Within ωB97X-D3(BJ), the pre-reaction complex for the gas-phase abstraction reaction Al(C2H5)3 + H → Al(C2H4)(C2H5)2 + H2 (S = 1/2) is found to have an entropy at 298 K and 1 bar relative to the separated reactants of -81.4 J/(mol K), a Al-H distance (additional bond between the two reactants) of 1.60 Å, a Al-H Mayer bond order (additional bond between the two reactants) of 0.95, a total Hirshfeld charge on the first reactant's atoms of 0.19 e and a net spin population on the first reactant's atoms of 0.98. Within r²SCAN, an H atom (neighbours Ga at 1.57 Å (which has 4 O); nearest O at 2.48 and 2.48 Å) at an O vacancy with one H 2.3 Å away (charge 0; as H on metal; the missing O was bonded to 1 In and 2 Ga; the metals nearest to the vacant site are Ga at 1.7 Å, Ga at 2.0 Å, In at 2.2 Å, Zn at 3.1 Å and Ga at 3.2 Å) in amorphous In-Ga-Zn oxide (In:Ga:Zn = 1:4:1) (remark: a learned potential made the glass; this form is never the stable one in HSE06) is found to have a net s spin on the atom (in its PAW sphere) of 0.033 electrons. The ligand transfer O* + SiF4 → O-SiF3* + F*, which hands F to a top Sn atom (originally bonded to 5 O) on uncovered (110) surface of SnO2 in the rutile structure (in-plane supercell area: 1.29 nm2) was studied in ωB97M-V//r2SCAN+rVV10 (remark: not checked against measurements; sensitive to the slab's thickness), where its activation barrier (from the adsorbed state) equals 0.00 eV, its transition-state energy (relative to the separated reactants) equals -1.00 eV, its reverse barrier equals 0.94 eV and its overall barrier (largest rise from any state to a later one) equals 0.00 eV. Within harmonic transition-state theory on RPBE//rev-vdW-DF2, the surface reaction [CH3][N]1[Si]2[N]([CH3])[C]12[CH3]* → cyclo[C(CH3)(NCH3)N(CH3)Si]* on the (111) facet of Ni (remark: further bonds break past the saddle) is found to have a log10 of the forward rate constant in s⁻¹ (200 °C) of -5.8, a log10 of the forward rate constant in s⁻¹ (300 °C) of -3.0 and a log10 of the forward rate constant in s⁻¹ (400 °C) of -1.0. A Zn atom (bonded to 4 O; 2.31 Å from the defect) at an O vacancy holding two H (charge +2; as one H on metal and a hydroxyl; the missing O was bonded to 3 In and 1 Zn; nearest metals In at 2.1 Å, In at 2.3 Å, Zn at 2.3 Å, In at 2.6 Å and Ga at 3.3 Å) in amorphous In-Ga-Zn-O (In:Ga:Zn = 4:1:1) was studied in r²SCAN (remark: not checked against measurements; a learned potential made the glass; without the cell's charged background, about 0.2 eV higher per unit of positive charge; with the core hole its sign may differ), where its initial-state Zn 1s binding-energy shift (relative to its element's mean in the defect-free film) equals 1.02 eV and its initial-state Zn 1s binding-energy shift (relative to the same atom without the defect) equals 1.33 eV. the vapor-phase ligand metathesis of TaHCl4 with SiH4 giving TaH2Cl3 and SiH3Cl was studied in PBE0-D3(BJ)//ωB97X-D3(BJ) (remark: not checked against measurements), where its reaction enthalpy at 298 K equals 59.9 kJ/mol. the reaction CH4* → CH3* + H* on Si-terminated tetragonal MoSi2(112) precovered with 6.5 CH3 per nm² (1.24 nm² cell) was studied in RPBE//rev-vdW-DF2 (remark: not checked against measurements; the surface itself rearranges; the layer rearranges into a higher form than its reference, and a lower one may exist; an adsorbed state may be short-lived; the layer has a lower arrangement that the search missed; may include a further rebuilding of the surface), where its reaction energy (each species adsorbed separately) equals 1.40 eV. Within r2SCAN+rVV10//rev-vdW-DF2, the reaction ZrCpCl3(g) + 3 SiH2I2(g) → ZrSi2(s) + CpH(g) + SiI4(g) + 3 HCl(g) + 2 HI(g) (remark: this method missed its lab check, putting depositions too far uphill) is found to have an electronic reaction energy of 5.04 eV, a reaction free energy with each gas at 1 bar (200 °C) of 3.39 eV, a reaction free energy with each gas at 1 bar (300 °C) of 3.07 eV and a reaction free energy with each gas at 1 bar (400 °C) of 2.75 eV. A neutral In atom on Si's site in Si(001)-(2×1):H (computational cell spanning 2.36 nm^2) was studied in r2SCAN+rVV10 (remark: its k-points omit Γ, so the gap may be too wide), where its lowest unoccupied level of the slab (with In in the top atomic layer, without that site's H, relative to vacuum) equals -3.62 eV. An O atom (neighbours Ga at 1.84 Å (which has 4 O), Ga at 1.88 Å (4 O), In at 2.15 Å (4 O); 3.6 Å from the defect) at an O vacancy holding one H (charge -1; as H on metal; the missing O was bonded to 1 In and 2 Ga; nearest metals Ga at 1.4 Å, Ga at 1.6 Å, In at 2.4 Å, Ga at 2.8 Å and Ga at 3.4 Å) in amorphous In-Ga-O with In:Ga = 1:5 was studied in LAK on r2SCAN geometries (remark: such values missed their lab check; a learned potential made the glass; metals trap two of the electrons, and in HSE06 such forms are almost never as stable as charge +1), where its quadrupole coupling C_Q of ¹⁷O equals 4.84 MHz and its field-gradient asymmetry η equals 0.89. Carbon replacing nitrogen neighboring the aluminum vacancy in 2H-AlN (spin state with total moment 1 μB for defect charge +1 and 0 μB for defect charge 0, metastable form of the defect at charge +1) was studied in r²SCAN (remark: it has rearranged away from the named sites; one charge is never the lowest (negative U); the same atoms are lower as another defect), where its mass-weighted displacement ΔQ between the charge states (+1/0) equals 1.66 amu^½ Å and its largest displacement of an atom between the charge states (+1/0) equals 0.17 Å. Within HSE, beryllium replacing boron neighboring the boron vacancy in BN in F-43m, #216 (most favourable atomic arrangement for each defect charge) (remark: the pair may not be bound; not checked against measurements) is found to have a change in formation energy at a hydrostatic volume change of -1.5% (charge -2, Fermi level at the valence band top) of 178 meV, a change in formation energy at a hydrostatic volume change of +1.5% (charge -2, Fermi level at the valence band top) of -189 meV, a change in formation energy at -2% biaxial strain in the (001) plane in the most favourable orientation (charge -2, Fermi level at the valence band top) of -53 meV, a change in formation energy at +2% biaxial strain in the (001) plane in the most favourable orientation (charge -2, Fermi level at the valence band top) of -894 meV, a change in formation energy at -1% strain under uniaxial stress along [110] in the most favourable orientation (charge -2, Fermi level at the valence band top) of -65 meV and a change in formation energy at +1% strain under uniaxial stress along [110] in the most favourable orientation (charge -2, Fermi level at the valence band top) of -260 meV. A Ga atom (bonded to 5 O at 1.83 to 2.21 Å) in amorphous In-Ga-Zn-O (In:Ga:Zn = 1:3:2) (non-defective cell, melt-quench realization 6) was studied in HSE06 on r2SCAN geometries (remark: such values missed their lab check; a learned potential made the glass), where its quadrupole coupling C_Q of ⁷¹Ga equals 11.9 MHz. An O atom (neighbours Ga at 1.83 Å (which has 4 O), Ga at 1.90 Å (4 O), Zn at 1.98 Å (4 O); 3.75 Å from the defect) at an O vacancy (charge 0; the missing O was bonded to 2 Ga and 2 Zn; nearest metals Ga at 1.2 Å, Ga at 1.6 Å, Zn at 2.4 Å, Zn at 2.4 Å and Zn at 3.4 Å) in amorphous Ga-Zn-O with Ga:Zn = 1:1 was studied in LAK ΔSCF on r2SCAN geometries (remark: not checked against measurements; a learned potential made the glass), where its core-level O 1s binding-energy shift (relative to its element's mean in the defect-free film) equals -0.28 eV. Interstitial magnesium in diamond cubic Si (charge +1, spin 1/2, about Td symmetry, nucleus: Si with 4 Si at 2.35 to 2.36 Å, 7.09 Å from the atom with the most spin, mean of 12 alike) was studied in HSE (remark: probably depends on the cell's size; sensitive to the k-mesh), where its net spin on the atom (in its Voronoi cell) equals 0.005 electrons. An O atom (in a molecule with no bond to the surface; bonded to H and O; donating an H bond to O; one of 2 alike) of intact adsorbed H2O2 on silylated SiO2 (α-cristobalite, (101) face) with 2.4 –OSi(CH₃)₃ and 2.4 residual OH per nm² (0.61 nm⁻² coverage) was studied in HSE06 ΔSCF on r2SCAN+rVV10 geometries (remark: not checked against measurements; one of several forms of this termination; at best metastable, as a reacted form is lower; less sure, as electrons probably drifted into a level that the hole pulls down), where its core-level O 1s binding-energy shift (relative to O bonded to H and O in gaseous H2O2) equals -2.35 eV.